## SiOCH model surface of methylated a-SiO2 (2.8 Si-CH3/nm², 1.4 OH/nm²), reaction O-H* + Ru(tmm)(CO)3 → O-Ru(CO)3(tmm·H)* (Ru(tmm)(CO)3 = tricarbonyl(trimethylenemethane)ruthenium) at a full inhibitor layer of butyltrihydroxysilane (bound by Si(nBu)(OH)3 → SiC4H11O3* + H*; 2.8 per nm²), 1.45 nm² cell
optB88-vdW//r2SCAN+rVV10 results
remark: not checked against measurements; one patch of a glass that a learned potential made; the slab may have a lower form
ΔE, separated reactants → adsorbed products: 0.62 eV

## the reaction HCHO* → CH2* + O* on Ru(10-15)
optB88-vdW//rev-vdW-DF2 results
remark: not checked against measurements
reaction energy with each species adsorbed separately: -0.84 eV

## splitting of surface-bound Al(CH3CH(CH2)CH3)Cl into adsorbed Al(CH3CH(CH2)CH3) and one chlorine adatom on an Al3Ta(110) slab terminated by aluminum
RPBE//rev-vdW-DF2 results
remark: this method puts whole depositions too far uphill
reaction energy with each species adsorbed separately: 0.37 eV

## SiBr(CH3)3* → SiBr(CH3)2* + CH3* on Mo(110)
RPBE//rev-vdW-DF2 results
remark: not checked against measurements
reaction energy with each species adsorbed separately: 1.30 eV

## reaction W(C6H6)2* + O* → W(cyclo[CCHCHCHCHCH])(C6H6)* + OH* on W(110)
optB88-vdW//rev-vdW-DF2 results
remark: this method puts whole depositions too far uphill
reaction energy with each species adsorbed separately: -3.27 eV

## CH3C(CH3)N(ads) → CH3C(CH2)N(ads) + H(ads) on Si-terminated TaSi2(10-12)
RPBE//rev-vdW-DF2 results
remark: not checked against measurements; the surface itself rearranges
reaction energy with each species adsorbed separately: 0.51 eV

## the reaction CN* → C* + N* on Si-terminated MnP-type RhSi(011) (axes b < a < c)
r2SCAN+rVV10//rev-vdW-DF2 results
remark: not checked against measurements
reaction energy with each species adsorbed separately: 2.04 eV

## reaction TiCpCl* → TiCl* + (Cp)* on Si-terminated C49-TiSi2(021) (axes a < c < b)
RPBE//rev-vdW-DF2 results
remark: this method puts whole depositions too far uphill; the surface itself rearranges
reaction energy with each species adsorbed separately: 0.79 eV

## CHC(O)CCHCHC* → CCHCHCCO* + CH* on Rh(211)
r2SCAN+rVV10//rev-vdW-DF2 results
remark: not checked against measurements; the slab's lower magnetic state isn't used
reaction energy with each species adsorbed separately: -0.19 eV

## CH2CC* -> CHCC* + H* on δ-Ni2Si(100) with Ni termination, in the b < a < c setting
r2SCAN+rVV10//rev-vdW-DF2 results
remark: not checked against measurements
reaction energy with each species adsorbed separately: 0.33 eV

## amorphous HfO2 with 6.7 OH per 100 Å² of surface, reaction [C5H7O2]* + HfCp(NMe2)3 → NMe2* + [C5H7O2]Hf(C5H5)(NMe2)2* (HfCp(NMe2)3 = (cyclopentadienyl)tris(dimethylamido)hafnium) at a full inhibitor layer of acetylacetone (enol) (bound by Hacac + OH* → C5H7O2* + H2O; 3.3 per nm²), 1.19 nm² cell
rev-vdW-DF2//r2SCAN+rVV10 results
remark: not checked against measurements; one patch of a glass that a learned potential made
ΔE, separated reactants → adsorbed products: 0.56 eV

## mixed OH- and H-terminated Si(100)-(2×1), one of each on every dimer, OH all on one side of the dimer row, reaction O-H* + O-HfCl3* → (O)2HfCl2* + HCl (later ligand exchange; following O-H* + HfCl4 → O-HfCl3* + HCl; the grafted Hf is bonded to one O and one OH of the surface), 1.18 nm² cell
RPBE//r2SCAN+rVV10 results
remark: not checked against measurements
reaction energy to the separated products: 0.36 eV
energy change of reaction up to the adsorbed products: 0.44 eV
energy of desorption of the gaseous product: -0.08 eV